Simulation summary

r2SCAN run on In2GaAlSe4 (C2), +3% biaxial strain parallel to (001) finished: theoretical smallest direct gap = 1.980 eV
HSE06 run on SrTiCl6 (R-3m) finished: theoretical smallest direct gap = 3.578 eV
GW (G₀W₀@HSE06) run on BaTeI (Immm) finished: theoretical smallest direct gap = 3.005 eV
HSE06 run on NaPt2S3 (R-3m), in the NaPt2Se3 lattice finished: theoretical smallest direct gap = 1.891 eV